DFT results

Calculations on Os on Ti's site in tetragonal SrTiO3 (I4/mcm) (charge -1, spin 1/2, about C4h symmetry, nucleus: Ti with 6 O at 1.90 to 1.99 Å, 3.89 Å from the atom with the most spin, mean of 4 alike) with hybrid DFT (HSE06) (remark: hardly checked against measurements for such a metal; some of the distortion may be the host's own) yield a principal titanium-47 hyperfine parameter closest to zero of 0.26 MHz, a ⁴⁷Ti principal hyperfine coupling constant (intermediate in magnitude) of 0.93 MHz, a largest-magnitude principal value of the ⁴⁷Ti hyperfine tensor of 1.73 MHz and an a_iso^core(⁴⁷Ti) of 0.15 MHz.